{"compound": "BiSbSeTe₂", "system": "Br_Te (next to 3 Bi) in a sheet, 25% Br doping", "method": "HSE06", "calculated max. energy gap near EF [eV]": 0.628, "calculated highest occupied to lowest unoccupied eigenvalue gap [eV]": 0.000}
{"compound": "SnGa₄Pt₃Sr₂", "space_group": "P4̄m2", "system": "V_Pt⁰ (5-fold site), 30-atom host supercell, chemical potentials taken from the elemental phases", "method": "r²SCAN+D3(BJ)-ATM", "formation energy [eV]": 2.5}
{"compound": "SnTlCl₃", "space_group": "R3̄", "system": "V_Sn⁰, 30-atom host supercell, chemical potentials taken from the elemental phases", "method": "MS-PBEl", "remark": "doubtful: it includes the strain energy of another functional's geometry", "formation energy [eV]": 0.5}
{"compound": "Bi₂Se₃O₁₀", "space_group": "C2/c", "method": "N12", "remark": "doubtful: it includes the strain energy of another functional's geometry", "heat of formation [eV atom⁻¹]": -1.0}
{"compound": "Bi₆LaCa", "space_group": "P4/mmm", "system": "In_Bi (next to 8 Bi and 4 Ca), substituted fraction x = 1/24", "method": "r²SCAN+SOC", "electronic DOS in a window of about ±0.4 eV centered on the Fermi energy [states/eV per atom]": 0.579}
{"compound": "W₄Nb₂C₃N₃", "space_group": "P3m1", "method": "LDA", "electronic DOS in a window of about ±0.4 eV centered on the Fermi energy [states/eV per atom]": 0.280}
{"compound": "Al₈RuFe₃Ti₄", "space_group": "P4̄3m", "method": "HSE06", "cell volume per atom [Å³ per atom]": 13}
{"compound": "SnAg₂Te₃", "space_group": "Cmc2₁", "system": "(100)-oriented surface, 20.2 Å thin film", "method": "HISS", "ionization potential [eV]": 5.5}
{"compound": "ordered SnS₀.₅Se₁.₅", "space_group": "P2/m", "method": "r²SCAN+D3(BJ)", "cell volume per atom [Å³ per atom]": 25}
{"compound": "SnCu₂S₂Se", "space_group": "Cmc2₁", "system": "(110)-oriented surface, 17.3 Å thin film", "method": "PBEsol", "remark": "doubtful: the gap is so narrow that the bands may be crossed or inverted", "calculated band gap [eV]": 0.1}
{"compound": "CoLaAs₂", "space_group": "P4/nmm", "system": "V_Co⁰, 32-atom host supercell, chemical potentials taken from the elemental phases", "method": "r²SCAN", "remark": "doubtful", "formation energy [eV]": 0.3}
{"compound": "AgBaP", "space_group": "P6₃/mmc", "method": "SevenNet-l3i5 (machine-learned potential)", "heat of formation [eV atom⁻¹]": -0.8}
{"compound": "HfSc₄Y", "space_group": "Amm2", "method": "r²SCAN+SOC", "electronic DOS in a window of about ±0.4 eV centered on the Fermi energy [states/eV per atom]": 1.445}
{"compound": "Cu₈Cr", "space_group": "I4/mmm", "system": "(100)-oriented surface, 7.6 Å thin film", "method": "HISS", "magnetization M [μ_B/atom]": 0.5}
{"compound": "Sn₂Ti", "space_group": "Fddd", "system": "(010)-oriented surface, 4.8 Å thin film", "method": "r²SCAN", "electronic DOS in a window of about ±0.2 eV centered on the Fermi energy [states/eV per atom]": 0.567}
{"compound": "VPt4Pd2", "space_group": "C2/m", "method": "SG4", "electronic DOS in a window of about ±0.4 eV centered on the Fermi energy [states/eV per atom]": 1.040}